With rev-vdW-DF2, we obtain for the band of the symmetric Si-C stretch of CH3 bonded to Si (mixed with the symmetric Si-O stretch of O bonded to two Si; one mode per cell) at the reacting site before the step O-SiMe3* + ZrCl4 → O-ZrCl3* + SiMe3Cl (earlier: SiMe3(NMe2) binds at O-H and loses NMe2 as HNMe2) on α-cristobalite SiO2(101) with 4.9 single silanols per nm² (1.6 nm² cell) a mean length of the stretching bonds of 1.871 Å.

With r²SCAN+rVV10, we obtain for the band of the O-H stretch of hydrogen-bonded OH bonded to two Zn (one mode per cell) at the reacting site after the step O-H* + Si(OEt)4 → O-Si(OEt)3* + EtOH on amorphous InGaZnO₄ surface with 6.9 OH groups per nm² (slab model with a cell area of 1.2 nm²) (remark: one small patch, and a learned potential made the glass; the product may have lower forms) a mean length of the stretching bonds of 0.973 Å, a Cartesian force constant between the bond's two atoms (along the bond) of 44.0 eV/Å² and a hydrogen-bond length from H to O of 1.87 Å.